At the r²SCAN on HSE06 geometries level, the Zn-Zn pair (Zn_{Si}–Zn_{Si}) in Si (charge +1, spin 1/2, about C2h symmetry, nucleus: Si with 4 Si at 2.35 to 2.36 Å, 3.79 Å from the atom with the most spin, mean of 4 alike) (remark: probably depends on the cell's size; sensitive to the k-mesh; the isotropic part lacks core polarization) shows an isotropic ²⁹Si hyperfine coupling a of -5.77 MHz and an axial ²⁹Si hyperfine coupling b (A∥ = a + 2b) of -2.71 MHz.
According to DD-PBE0 on HSE06 geometries, interstitial Si in α-quartz SiO2 [P3221] (charge +1, spin 1/2, about C1 symmetry, nucleus: Si with 3 O at 1.59 to 1.62 Å and 1 Si at 2.30 Å, 2.3 Å from the atom with the most spin) (remark: the state is in doubt; the isotropic part lacks core polarization) has an isotropic ²⁹Si hyperfine coupling a of -271 MHz and an axial ²⁹Si hyperfine coupling b (A∥ = a + 2b) of -17.0 MHz.
At the PBEsol on HSE06 geometries level, the F-O pair (F_{i}–O_{C}) in 4H-SiC (4H polytype, charge 0, spin 1/2, on the quasi-cubic site of C, about Cs symmetry, nucleus: Si with 4 C at 1.87 to 1.89 Å, 2.73 Å from the atom with the most spin, mean of 2 alike) (remark: the isotropic part lacks core polarization) shows an isotropic ²⁹Si hyperfine coupling a of -8.99 MHz and an axial ²⁹Si hyperfine coupling b (A∥ = a + 2b) of -1.74 MHz.
According to HSE06, the P-C pair (P_{Si}–C_{Si}) in beta-Si3N4 [P63/m] (charge 0, spin 1/2, about C1 symmetry, nucleus: Si with 4 N at 1.73 to 1.77 Å, 3.0 Å from the atom with the most spin) (remark: the isotropic part lacks core polarization) has an isotropic ²⁹Si hyperfine coupling a of -73.0 MHz and an axial ²⁹Si hyperfine coupling b (A∥ = a + 2b) of -4.01 MHz.